Crystal & Symmetry & Method & Remark & Result & measured \\
\hline
tetragonal SiC & P4$_2$/mnm & DFT-HSE06 & - & theoretical minimum direct band gap 3.83 eV; ρ 3.11 g/cm³ & SiC (3C, F-43m): smallest direct gap = 6.0 eV (298 K); SiC (6H, P63mc): density = 3.21 g/cm³ \\
K3Cu2MgF9 & Cmcm & DFT-HSE06 & - & theoretical minimum direct band gap 4.28 eV & - \\
trigonal SrBi$_2$O$_6$ & P$\bar{3}$1m & DFT-HSE06 & - & theoretical minimum direct band gap 2.91 eV; theoretical band gap in the presence of spin-orbit coupling 2.81 eV & optical gap = 2.0 eV (diffuse reflectance) \\
monoclinic PbDyBi$_3$Si$_3$O$_{13}$ & P2$_1$ & DFT-HSE06 & 4f levels left out & theoretical minimum direct band gap 4.41 eV & - \\